Simulation summary

## shorted capacitor of tetragonal (P42/nmc) ZrO2 (100) between O-ended RuO2(100) electrodes, 8 cation planes thick, clamped to the polar phase's lattice, pseudocubic indices, fourfold axis in the plane along the polar phase's long axis, rutile RuO2 strained to fit the film, single domain, at the wider of its two interfaces
r²SCAN+rVV10 results
remark: not checked against measurements; an electrode reconstructed; an interface reacted
area-normalised count of contacts from film oxygen to electrode ruthenium: 7.5 per nm²
closest O(film)···Ru(electrode) contact: 1.94 angstrom
mean contact distance between the film's oxygen and the electrode's ruthenium atoms: 1.98 angstrom
area-normalised count of contacts from film zirconium to electrode oxygen: 8.8 per nm²
closest Zr(film)···O(electrode) contact: 2.07 angstrom
mean contact distance between the film's zirconium and the electrode's oxygen atoms: 2.19 angstrom